Cu4 O5 Sn1 (I4/m) by vdW-DF-cx -> density of states within about 0.2 eV of the Fermi energy 0.538 states/eV per atom
Bi2 S1 Se2 (R3m) by sX-LDA -> electron effective mass 0.17 mₑ
In4SiS4 (Cc) by PBEsol -> hole effective mass m_h* harmonically averaged over directions 0.271 mₑ
rorisite (CaFCl), biaxially strained by -1.2% in the (001) plane by PET-OMAD-S (machine-learned potential) -> lowest optical-branch frequency at the BZ center (negative for an imaginary mode) 145.4 cm-1
Cs2 H2 Te1 (C2/c) by GW (G0W0 from r2SCAN) -> calculated lowest direct band-gap energy E_dir 4.529 eV
C1 Sn13 (I-4m2) by r2SCAN -> average volume per atom 32.2 Å^3/atom
NaVCoP2 (I-4m2) by MS-B86bl (remark: doubtful: it includes the strain energy of another functional's geometry) -> ΔE_f -0.47 eV atom⁻¹
Se2 Ta1 (R-3m), lattice parameters set to TaS2 values by rVV10 -> density of states within about 0.2 eV of the Fermi energy 0.490 states/eV per atom, Hill-averaged shear modulus G_H 45.48 GPa, Young's modulus (Voigt–Reuss–Hill average) 117.5 GPa, stiffness matrix element C11 176.9 GPa, stiffness matrix element C12 52.81 GPa, stiffness matrix element C13 57.06 GPa
Na2AgAuTe2 (Amm2) by r2SCAN -> mass density 6.308 g/cc, mean nearest-neighbour distance 2.933 Å, a-axis length 8.327 Å, b-axis lattice constant 9.398 Å, lattice constant c 16.31 Å
Bi1 In1 Pd4 Sb2 (Cm), Imm2 atomic arrangement by r2SCAN -> density of states within about 0.4 eV of the Fermi energy 0.438 states/eV per atom
Bi1 Cu1 Fe1 (P4/nmm) by PBEsol -> stiffness matrix element C13 64.14 GPa, stiffness matrix element C33 113.0 GPa, stiffness matrix element C44 44.53 GPa, maximum spin magnetic moment on a single atom 2.468 μ_B, orbital magnetic moment of the most magnetic element 0.116 μ_B, VRH Poisson's ratio 0.309
Li2 Rb2 Se4 Zr1 (C222) by PBEsol -> electron effective mass 1.06 mₑ
Ba4WSnO8 (P4/mmm) by mBEEF (remark: doubtful: it includes the strain energy of another functional's geometry) -> ΔE_f -2.60 eV atom⁻¹
As1 Cl3 (R-3), under 2 GPa by PET-MAD-S 1.6+D3(BJ) (machine-learned potential) -> average volume per atom 25.1 Å^3/atom
Bi2 Cd1 O4 (C2/m) by HSE06 -> calculated energy gap 2.63 eV
Ca4Au4Si3Ge (R3) by HSE06 -> ΔE_f -0.56 eV atom⁻¹
Cu2 Ge1 Se4 Zn1 (Ama2) by PET-MAD-S 1.6 (machine-learned potential) -> ΔE_f -0.44 eV atom⁻¹
InCuO (P21/m) by PBEsol -> ΔE_f -0.45 eV atom⁻¹
C2 Se2 Ti3 Zr1 (P3m1) by HSE06 -> calculated energy gap 0.00 eV
C1 P4 Si2 (Aea2) by HSEsol -> calculated lowest direct band-gap energy E_dir 1.194 eV
H3 Li3 O3 W1 (R3) by r2SCAN (remark: doubtful) -> hole effective mass m_h* harmonically averaged over directions 3.371 mₑ
C4N5S3 (P-1), +1% uniaxial strain along [010] by rVV10 -> calculated energy gap 0.00 eV
Ni1 V1 (Pmma) by HSE06 (remark: doubtful: it includes the strain energy of another functional's geometry) -> total energy with respect to the CsCl structure type 99.47 meV/atom
C5H8N4O4 (Cc) by HSE06+D3(BJ) -> calculated lowest direct band-gap energy E_dir 5.042 eV, hole effective mass m_h* harmonically averaged over directions 3.550 mₑ